compound & symmetry & method & result \\
\hline
TaW8 & P-3m1 & DFT (r2SCAN) & bulk elastic modulus 308 GPa \\
Th2MgZnAs2N2 & P-4m2 & r2SCANh & computed minimum vertical gap between the valence and conduction bands 1.84 eV; computed energy gap including spin-orbit interaction 1.67 eV; density ρ 7.79 g/cc; energy above the convex hull of competing phases -15 meV atom⁻¹ \\